Computed values

According to HSE06@PBE, the ordered CdS0.5Se0.5(11-20) surface (space group R3m, rhombohedral) (4.2 Å slab) has an EA of 3.55 eV.
According to r2SCAN, the ordered PbS0.8Se0.2(110) surface (space group I4/mmm, tetragonal) (5.9 Å slab) has an EA of 2.65 eV.
According to PBEsol+U, the (001) surface of TiO2 (space group Pnma) (9.0 Å film) has an EA of 3.19 eV. Experiment gives TiO2 (phase not stated) an electron affinity of 4.2 eV (approximate, solar cell photoanode).
According to PBEsol, the ordered ZnSe0.5Te0.5(11-20) surface (space group P3m1, trigonal) (8.3 Å slab) has an EA of 3.58 eV.
According to PBEsol, the Ge3Si2Sn(010) surface (space group Imm2, orthorhombic) (6.1 Å layer with hydrogen surface passivation) has an EA of 3.36 eV.
At the HSE06@PBE level, a freestanding sheet of ordered HgSbSe2.5S0.5 (remark: doubtful) shows an EA of 4.67 eV.
According to r2SCAN, a freestanding sheet of Al2H2O3S (remark: doubtful) has an EA of 0.82 eV.
At the LDA level, a freestanding sheet of Hf2Se6Ti (space group C2/m, monoclinic) (1 layer thick) shows an EA of 5.49 eV.
At the PBEsol level, the rock-salt barium monotelluride(110) surface (space group Fm-3m, cubic) (9.8 Å slab) shows an EA of 2.58 eV. In experiments on BaTe (cubic, Fm-3m), the electron affinity is 1.43 eV (298 K).
According to PBE, the wurtzite zinc(II) selenide(10-10) surface (7.0 Å slab) has an EA of 3.89 eV. Experiment gives ZnSe (F-43m) an electron affinity of 4.09 eV (approximate value).
According to LAK, the (010) surface of ScAlN2 (space group C2/m) (4.5 Å film) has an EA of 3.24 eV.
According to PBE, the (110) surface plane of hafnium orthosilicate (HfSiO4) (space group F-43m, cubic) (5.8 Å slab) has an EA of 4.41 eV.
At the r2SCAN+D3(BJ) level, a freestanding sheet of rhombohedral bismuth triselenide (3 monolayers) shows an EA of 5.06 eV.
According to PBEsol, the Cs2NiO2(110) surface (space group I4/mmm, tetragonal) (6.2 Å slab) has an EA of 2.40 eV.
According to PBE+D3(BJ), a freestanding sheet of 1T-hafnium disulphide (4 monolayers) has an EA of 5.25 eV.
At the PBE0+D3(BJ) level, a freestanding sheet of ordered Hf0.5Zr0.5S2 (space group P2/m, monoclinic) (1 layer thick) shows an EA of 4.76 eV.
According to HSE06@PBE, the rock-salt NaCl(110) surface (15.8 Å slab) has an EA of 1.59 eV. When NaCl (Fm-3m) is measured, the electron affinity is 0.5 eV (single crystal, from Ag vacuum threshold minus Ag contact barrier, internal photoemission threshold).
According to HSE06@PBE, the ordered Hg0.25Zn0.75S(11-20) surface (space group P3m1, trigonal) (3.9 Å slab) has an EA of 3.33 eV.
According to HSE06@PBE, the beta-NaFeO2-type zinc germanium dinitride(100) surface (13.8 Å slab) has an EA of 4.28 eV.
At the PBE level, the (001) surface of SnGeO4 (space group P21/c) (7.7 Å film) shows an EA of 6.06 eV.
According to PBE, the AlAs3Ga2(010) surface (space group Imm2, orthorhombic) (12.1 Å slab) has an EA of 4.18 eV.
At the LDA level, the B1 caesium chloride(110) surface (12.2 Å slab) shows an EA of 1.65 eV.
According to PBE, the CGeSn2(11-20) surface (space group R3m, rhombohedral) (7.8 Å slab) has an EA of 4.05 eV.
At the PBEsol level, the (11-20) surface of KTiSe2 (space group R3m) (7.5 Å film) shows an EA of 2.31 eV.
At the MS2 level, the theta-aluminium oxide(100) surface (17.4 Å slab) shows an EA of 2.12 eV. Experimentally, Al2O3 (phase not stated) has an electron affinity of 1.92 eV.
At the PBE0@PBE level, a freestanding sheet of ordered Al0.25Ga0.75Te shows an EA of 3.31 eV.
At the PBE level, a slab model of the (001) surface of germanium oxide (GeO2) (about 7 Å thick, with hafnium in place of the outermost germanium) shows an EA of 2.43 eV.
According to LDA, the (11-20) surface of InGa2Al2As5 (space group R3m) (8.1 Å film) has an EA of 4.15 eV.
According to HSE06@PBE, a slab model of the (110) surface of disilicon dinitride oxide (Si2N2O) (about 14 Å thick, with arsenic in place of the outermost nitrogen) has an EA of 4.41 eV.
According to PBE, the ordered In0.25Ga0.5Al0.25Sb(11-20) surface (space group R3m, rhombohedral) (11.0 Å slab) has an EA of 3.95 eV.
According to HSE06@PBE, the rock-salt magnesia(110) surface (7.5 Å slab) has an EA of 2.51 eV. Experiment gives MgO (rocksalt, Fm-3m) an electron affinity of 0.85 eV (300 K).
According to TPSS, the (001) surface plane of sodium metaantimonite (NaSbO2) (space group C2/c, monoclinic) (8.7 Å slab) has an EA of 2.60 eV.